According to ωB97M-V/SMD//B3LYP-D4, the aqueous oxidation of the Si-H bond of Si(SiH3)(NH2)(OH)-H (a cluster model of silicon with nitrogen) by HO2⁻ (3 further explicit waters, etchant at 1 mol/L, multistep oxidation) (remark: this method missed its lab check; the change with temperature is unreliable; probably overstates the barrier, as another protonated group would leave first; probably too high, as this functional overestimates saddles with a long O-O bond) has a largest free energy barrier at 80 °C measured from the reactants or any preceding on- or off-pathway minimum of 61.7 kJ mol⁻¹ and a log10 of the Eyring rate constant per bond (s⁻¹) at 80 °C and 1 M etchant of 3.7.

According to ωB97M-V/SMD//B3LYP-D4, the aqueous cleavage of the Si-O bond of SiF2-O in the ring SiF2O(SiH2O)2 (a cluster model of strained SiO2) by acid hydrolysis with H3O⁺ (3 further explicit waters, etchant at 1 mol/L, associative path) (remark: this method missed its lab check; the change with temperature is unreliable; probably too high, as the hydronium must stay beside the bond) has an overall free-energy barrier ΔG‡ (80 °C, largest climb from the reactants or any earlier minimum) of 88.8 kJ mol⁻¹, a log10 of the Eyring rate constant per bond (s⁻¹) at 80 °C and 1 M etchant of -0.3, an overall free-energy barrier ΔG‡ (160 °C, largest climb from the reactants or any earlier minimum) of 103.6 kJ mol⁻¹ and a log10 of the Eyring rate constant per bond (s⁻¹) at 160 °C and 1 M etchant of 0.5.

At the ωB97M-V/SMD//B3LYP-D4 level, the aqueous cleavage of the Ge-Si bond of GeH2(SiH3)-SiH3 (a cluster model of SiGe) by water (helped by ethylenediamine) (3 further explicit waters, etchant at 1 mol/L, direct path with no adduct) (remark: this method missed its lab check; the change with temperature is unreliable; rough, as its top isn't a saddle; ωB97M-V's barriers for Ge and SiGe are far above those from measured etch rates) shows an overall free-energy barrier ΔG‡ (80 °C, largest climb from the reactants or any earlier minimum) of 151.2 kJ mol⁻¹ and a log10 of the Eyring rate constant per bond (s⁻¹) at 80 °C and 1 M etchant of -9.5.

According to ωB97M-V/SMD//B3LYP-D4, the aqueous cleavage of the Zn-O bond of Zn(OH)(H2O)2-OZn(OH)(H2O)2 (a cluster model of an oxide of In, Ga, Zn or Sn, such as IGZO or ITO) by acetic acid (extra explicit waters: 3, etchant: 1 M, path: new group binds to the metal first) (remark: this method missed its lab check; the change with temperature is unreliable; the metal has fewer neighbors than in many solids, so may react far more easily than its film; the metal may hold too few waters; ωB97M-V's barriers on metals are below measured ones; forms with a further bridge, which can be much lower, were left out) has an overall free-energy barrier ΔG‡ (80 °C, largest climb from the reactants or any earlier minimum) of 30.9 kJ mol⁻¹ and a log10 of the Eyring rate constant per bond (s⁻¹) at 80 °C and 1 M etchant of 8.3.